First-principles data

* O2Zr (P42/nmc, #137): PBE lowest optical phonon at the zone centre (negative if imaginary) 82.84 cm⁻¹
* GeSe, sheet: PBE lowest optical phonon at the zone centre (negative if imaginary) 73.73 cm⁻¹
* Sc3YGaN5 (R3m): PET-MAD-S 1.6 (machine-learned potential) lowest optical phonon at the zone centre (negative if imaginary) 84.69 cm⁻¹
* Cd3MnO4 (Pm-3m, #221): PBE (remark: not the ground state) lowest optical phonon at the zone centre (negative if imaginary) -118.8 cm⁻¹
* InN6Sc5 (P2/m, #10), uniaxial strain ∥ [010]: +2%, transverse dimensions constant: PBE lowest optical phonon at the zone centre (negative if imaginary) 112.7 cm⁻¹
* Si (Ia-3, #206), (001) plane strained biaxially by +1%: PET-OMAD-S (machine-learned potential) lowest optical phonon at the zone centre (negative if imaginary) 102.2 cm⁻¹
* inverse perovskite Ca3OPb: PBE+D3 lowest optical phonon at the zone centre (negative if imaginary) 101.3 cm⁻¹
* Al2NP (P-6m2, #187): LDA lowest optical phonon at the zone centre (negative if imaginary) -310.4 cm⁻¹